Calculated properties

At the a mean-field microkinetic model on RPBE//rev-vdW-DF2 (worse than guessing on published processes) level, NbSi2 thermal ALD with alternating NbCl5 and Si3H8 pulses, NbCl5 first, on Si-terminated NbSi2(10-12) (doses: 10 Pa for 2 s then 100 Pa for 10 s, with 5 s purges) (remark: this model missed its lab check; some by-products' volatility is assumed; saturation is unsure, as dense layers rebuild the surface; self-limited growth; the amount may depend on the film's assumed reach) shows a net Nb growth per cycle at 400 °C of 5.0 atoms/nm² and a net Si growth per cycle at 400 °C of 10 atoms/nm².